## GaAs (F-43m) with Sn replacing 1.56% of the As atoms (3.4×10²⁰ cm⁻³), periodic array of neutral dopants, at the undoped r2SCAN lattice
r²SCAN results
mean linear strain ε$_{lin}$ if the fixed-cell constraint were released: 0.143 %
Δa/a per unit doping concentration: 4.15 Å^3

## BAs (F-43m) at 6.25% Ge occupancy of the B site (2.3×10²¹ Ge atoms per cm³), periodic array of neutral dopants, at the undoped r2SCAN lattice
r²SCAN results
remark: not checked against measurements
mean linear strain ε$_{lin}$ if the fixed-cell constraint were released: 1.185 %
Δa/a per unit doping concentration: 5.19 Å^3
calculated lattice-strain contribution to the doping-induced band gap change: 0.037 eV